Calculated properties

* Ta₃WMo₈ (001) (space group Immm), film thickness 4.8 Å: DFT (r2SCAN) electron work function 3.93 eV
* In₃P₂As (space group C2): hybrid DFT (HSE06) calculated width of the largest electronic gap close to EF 1.001 eV, calculated HOMO-LUMO gap 1.001 eV
* ordered HfS₁.₄Se₀.₆, Br atom occupying a S lattice site (site 6 of 7) in a sheet, 1-in-14 replacement: MS-PBEl (remark: doubtful) electron work function 4.76 eV
* CuAuInAlTe4 (space group C2): r²SCAN+D3(BJ) calculated band-gap energy 0.37 eV
* GaAl₆NP₆ (space group Cm), Si atom occupying a P lattice site (site 5 of 6), 1-in-18 replacement: DFT (r2SCAN) a 16.42 angstrom, lattice constant b 3.721 angstrom, lattice constant c 9.262 angstrom, mean dopant-site bond length (CN = 4) 2.405 angstrom, volume change per atom 0.357 %
* orthorhombic lanthanum yttrium oxide (100) (space group Pnma), film thickness 9.1 Å: hybrid DFT (HSE06) calculated band-gap energy 4.29 eV
* InAlPAs (100) (space group Pmn2₁), film thickness 6.1 Å: WC IP 5.43 eV
* BaCu₂Ga₅ (010) (space group Immm), film thickness 10.6 Å: r²SCAN+SOC calculated band-gap energy 0.00 eV
* Hf₃ZrS₇Te (space group P3m1): r²SCAN+D3(BJ) a 3.669 angstrom, lattice constant c 24.08 angstrom
* Co₅Pt₆Ni (001) (space group Immm), film thickness 16.9 Å: DFT (PBEsol) magnetic moment 1.06 μ_B/atom
* Sn4PtS8Se2 (space group Cm): r²SCAN+D3(BJ) a 22.21 angstrom, lattice constant b 3.672 angstrom, lattice constant c 8.769 angstrom, density 5.206 g/cm3, mean NN distance 2.522 angstrom, interaxial angle β in the conventional cell 104.7 degrees
* sodium zinc antimonide (NaZnSb) (space group P4/nmm), with -1.5% equibiaxial strain applied parallel to (001): DFT (LDA) near-Fermi-level density of states (DOS, window half-width ≈ 0.4 eV) 0.115 states/eV per atom